First-principles data

According to RPBE, C solute at the Σ9 (221)[1-10] STGB in fcc Rh (1.15 at/nm² of solute) (remark: the same calculation in r2SCAN missed its lab check) has a ΔE_seg of the lowest-energy segregation site vs. the most stable bulk Rh site (negative = favourable) of -0.50 eV.